Computed values

1. tetragonal CdHg2ZnTe4 (space group P-42m), boron atom occupying a zinc lattice site, substituted fraction x = 1/4: PET-OMat-S+D3(BJ) (machine-learned potential) substitution energy 2.4 eV
2. La2Au4AgGa3 (space group C222), Li atom occupying an Au lattice site (Li_Au) (site 2 of 3), 1 of 12 replaced: r2SCAN+rVV10 substitution energy 0.3 eV